Task: estimate the PBEsol on rescaled r2SCAN geometries result for a free-standing 1.1 nm thick (100) film of CoSi (space group P213) (20 atomic layers, both faces Co/Si-terminated and cut 0.87 Å above the next Co/Si layer, with 5.2 Cl atoms/nm² adsorbed in an ordered layer on the top face, 300 K, current along the less conductive in-plane <100> axis) (remark: not checked against measurements; functionals differ widely on its moments).
Answer: ballistic conductance per width 2.92 G₀/nm, ballistic conductance per cross-sectional area 0.207 ×10¹⁵ S/m², ratio to the bulk's ballistic conductance per area 2.73, ratio to the bulk's conductivity (at the same constant relaxation time) 1.83 and ratio to the clean film's ballistic conductance (along the same crystal direction) 0.612

Q: What does r²SCAN give for a free-standing 0.83 nm thick (110) film of HfSi2 (space group Cmcm) (14 atomic layers, both faces Si-terminated and cut 0.38 Å above the next Si layer, 300 K, current along [001]) (remark: not checked against measurements)?
A: The ballistic conductance per width (Fermi level shifted by -0.2 eV) is 5.68 G₀/nm, the ballistic conductance per width (Fermi level shifted by -0.1 eV) is 5.43 G₀/nm, the ballistic conductance per width (Fermi level shifted by +0.1 eV) is 4.51 G₀/nm and the ballistic conductance per width (Fermi level shifted by +0.2 eV) is 4.54 G₀/nm.

Q: What does PBEsol on rescaled r2SCAN geometries give for a free-standing (101) slab, 0.78 nm thick, of tetragonal ditantalum silicide (space group I4/mcm) (12 atomic layers, both faces Ta-terminated and cut 0.34 Å above the next Si layer, 300 K, current along [010]) (remark: not checked against measurements)?
A: The ballistic conductance per width (Fermi level shifted by -0.2 eV) is 3.92 G₀/nm, the ballistic conductance per width (Fermi level shifted by -0.1 eV) is 4.02 G₀/nm, the ballistic conductance per width (Fermi level shifted by +0.1 eV) is 3.85 G₀/nm and the ballistic conductance per width (Fermi level shifted by +0.2 eV) is 3.97 G₀/nm.

Q: What does RPBE on rescaled r2SCAN geometries give for a free-standing (111) slab, 1.53 nm thick, of cubic Al₂Sc (space group Fd3̄m) (13 atomic layers, both faces Al-terminated and cut 1.64 Å above the next Sc layer, 300 K, current along [10-1]) (remark: not checked against measurements)?
A: The ballistic conductance per width is 7.86 G₀/nm, the ballistic conductance per cross-sectional area is 0.394 ×10¹⁵ S/m², the ratio to the bulk's ballistic conductance per area is 0.739 and the ratio to the bulk's conductivity (at the same constant relaxation time) is 0.632.